bare (110)-oriented tungsten surface, ordered monolayer of the carboxylic acid C13H26O2 (R-COOH → RCOO* + ½ H2, R = dodecyl) / rev-vdW-DF2 (remark: not checked against measurements; a small difference, which magnifies errors; at one density or more, a carboxylate has bent over, and binds through its carbon too; at one density or more, a packing with broken molecules is lower, so the layer may not last) / grafting energy per additional molecule between grafting densities of 3.54 and 4.04 nm⁻² (negative = favourable) -1.9 eV
bare (111)-oriented copper surface, ordered monolayer of the alkyne C12H5F17 (R-C≡CH → RCC* + ½ H2, R = 1H,1H,2H,2H-perfluorodecyl) / rev-vdW-DF2 (remark: not checked against measurements; a small difference, which magnifies errors) / grafting energy per additional molecule between grafting densities of 2.60 and 3.04 nm⁻² (negative = favourable) -1.6 eV / grafting energy per additional molecule between grafting densities of 3.04 and 3.64 nm⁻² (negative = favourable) -1.2 eV